First-principles data

gaseous BiPh⁺ (doublet, cation of: phenylbismuth) was studied in ωB97X-D3(BJ), where its zero-point energy E$_{ZP}$ equals 2.465 eV.
gaseous AgCl(PH3) (name: chloro(phosphine)silver) was studied in ωB97X-D3(BJ), where its zero-point energy E$_{ZP}$ equals 0.776 eV, its lowest harmonic vibrational frequency equals 76 cm-1 and its highest vibrational frequency in the harmonic approximation equals 2530 cm-1.
gaseous Zn(OSiH3)⁺ (singlet, cation of: (siloxo)zinc) was studied in ωB97X-D3(BJ) (remark: the ion is at best metastable), where its zero-point energy E$_{ZP}$ equals 0.797 eV, its lowest harmonic vibrational frequency equals 74 cm-1 and its highest vibrational frequency in the harmonic approximation equals 2314 cm-1.
gaseous Y(OMe)2⁺ (singlet, cation of: dimethoxoyttrium) was studied in ωB97X-D3(BJ), where its zero-point energy E$_{ZP}$ equals 2.277 eV.
Within ωB97X-D3(BJ), gaseous dmamp⁺ (singlet, rearranged, cation of: 1-dimethylamino-2-methyl-2-propoxyl radical) is found to have a zero-point energy E$_{ZP}$ of 5.487 eV.
Within ωB97X-D3(BJ), gaseous CF3OCF=CF2⁺ (doublet, cation of: perfluoro(methyl vinyl ether)) is found to have a zero-point energy E$_{ZP}$ of 1.083 eV.
Within ωB97X-D3(BJ), gaseous AsOCl (name: chlorooxoarsenic) is found to have a zero-point energy E$_{ZP}$ of 0.108 eV.
Within ωB97X-D3(BJ), gaseous C2H2 (name: acetylene) is found to have a zero-point energy E$_{ZP}$ of 0.744 eV, a lowest harmonic vibrational frequency of 689 cm-1 and a highest vibrational frequency in the harmonic approximation of 3527 cm-1.
Within ωB97X-D3(BJ), gaseous TeH⁺ (triplet, cation of: tellurium monohydride) is found to have a zero-point energy E$_{ZP}$ of 0.135 eV and a vibrational frequency (harmonic) of 2180 cm-1.
Within ωB97X-D3(BJ), gaseous WF5(NEtMe)⁻ (doublet, anion of: (ethylmethylamido)pentafluorotungsten) is found to have a zero-point energy E$_{ZP}$ of 3.306 eV.
Within ωB97X-D3(BJ), gaseous GaMe(OSiH3)⁻ (singlet, anion of: methyl(siloxo)gallium) is found to have a zero-point energy E$_{ZP}$ of 1.703 eV.
gaseous GaCl(NH2) (name: amidochlorogallium) was studied in ωB97X-D3(BJ), where its zero-point energy E$_{ZP}$ equals 0.705 eV, its lowest harmonic vibrational frequency equals 148 cm-1 and its highest vibrational frequency in the harmonic approximation equals 3712 cm-1.
Within ωB97X-D3(BJ), gaseous GaCl2(NH2) (name: amidodichlorogallium) is found to have a zero-point energy E$_{ZP}$ of 0.765 eV, a lowest harmonic vibrational frequency of 126 cm-1 and a highest vibrational frequency in the harmonic approximation of 3744 cm-1.
gaseous Cu(dmap)2⁺ (singlet, cation of: bis(1-dimethylamino-2-propoxo)copper) was studied in ωB97X-D3(BJ), where its zero-point energy E$_{ZP}$ equals 9.580 eV.
Within ωB97X-D3(BJ), gaseous InMe(NMe2)2 (name: bis(dimethylamido)(methyl)indium) is found to have a zero-point energy E$_{ZP}$ of 5.421 eV.
gaseous Se(NMe2)(OH) (name: (dimethylamido)(hydroxo)selenium) was studied in ωB97X-D3(BJ), where its zero-point energy E$_{ZP}$ equals 2.653 eV.